Simulation summary

r2SCAN run on HfZr2CoRh2Al3 (No. 38) finished: mean net atomic charge of Hf from Bader analysis = 1.59 e, mean net atomic charge of Zr from Bader analysis = 1.56 e, mean net atomic charge of Co from Bader analysis = -3.13 e, mean net atomic charge of Rh from Bader analysis = -2.57 e, mean net atomic charge of Al from Bader analysis = 1.19 e
r2SCAN run on V4Rh3Ir2 (C2/m) finished: mean net atomic charge of V from Bader analysis = 1.14 e, mean net atomic charge of Rh from Bader analysis = -0.72 e, mean net atomic charge of Ir from Bader analysis = -1.20 e
r2SCAN run on ScCo5Al4 (No. 123) finished: mean net atomic charge of Sc from Bader analysis = 1.40 e, mean net atomic charge of Co from Bader analysis = -1.82 e, mean net atomic charge of Al from Bader analysis = 1.92 e
r2SCAN run on Sr2YTcO6 (No. 14) finished: mean net atomic charge of Sr from Bader analysis = 1.62 e, mean net atomic charge of Y from Bader analysis = 2.18 e, mean net atomic charge of Tc from Bader analysis = 2.36 e, mean net atomic charge of O from Bader analysis = -1.30 e